compound & symmetry & functional & result \\
\hline
Zn2Fe(PO4)2 & P-1 & r2SCAN+U & mean Fe spin magnetic moment including the spin polarization it induces 4 Bohr magnetons \\
AgZr2TeO8 & C2/m & r2SCAN & mean Ag spin magnetic moment including the spin polarization it induces 0.82 Bohr magnetons \\